Compound, System, Functional, Remark, "Hydrogen-hafnium distance in the transition-state geometry, for the bond that forms [Å]", "Silicon-fluorine distance in the transition-state geometry, for the bond that forms [Å]", "r(Si-H) at the TS, bond broken [Å]", "r(F-Hf) at the TS, bond broken [Å]", Minimum possible magnitude of the TS imaginary frequency [cm⁻¹]
fluorinated monoclinic HfO2(-111) surface at a F coverage of 18.3 nm⁻², "ligand transfer F* + SiH4 → H* + SiH3F, which hands H to a top Hf atom (originally bonded to 5 F and 3 O), periodic surface cell, 1.31 nm² in area", r2SCAN+rVV10, "the starting site has a lower form; the surface is metastable, as it has a lower form", 1.92, 1.84, 1.68, 2.11, 207